DFT results

Q: What does r²SCAN give for GaN (F-43m) (in tension along [100], other stresses relaxed)?
A: The distance between the Ga-N neighbours that the load stretches most (at 27.5% tensile strain) is 2.083 Å, the distance between the Ga-N neighbours that the load stretches most (at 30% tensile strain) is 2.101 Å and the distance between the Ga-N neighbours that the load stretches most (at 32.5% tensile strain) is 2.120 Å.